## KAg3Te2 (space group C2/m), (110) surface, 8.6 Å thick film
PET-MAD-S 1.6+D3(BJ) (machine-learned potential) results
surface energy γ: 0.47 J m⁻²

## Tl2CdGeSe4 (space group I-42m), (001) surface, 10.0 Å thick film
PET-OMAD-S (machine-learned potential) results
surface energy γ: 0.69 J m⁻²

## Au2In3 (space group P63/mmc), (0001) surface, 19.9 Å thick film
mBEEF results
surface energy γ: 0.64 J m⁻²

## BaTiH4 (space group R-3m), (11-20) surface, 3.4 Å film
PET-OMat-S (machine-learned potential) results
surface energy γ: 0.17 J m⁻²

## triclinic thallium antimony sulfide, (001) surface, 11.2 Å thick film
DFT (LDA) results
remark: doubtful: it includes the strain energy of another functional's geometry
surface energy γ: 0.26 J m⁻²

## InSn (space group I41/amd), (110) surface, 3.4 Å thick film
DFT (LDA) results
remark: doubtful: it includes the strain energy of another functional's geometry
surface energy γ: 0.64 J m⁻²

## Sr3Mg2Au3Sn (space group Amm2), (010) surface, 13.5 Å thick film
MACE-MPA-0 (machine-learned potential) results
surface energy γ: 0.65 J m⁻²

## TaW5 (space group C2/m), (110) surface, 12.0 Å film
DFT (r2SCAN) results
surface energy γ: 4.00 J m⁻²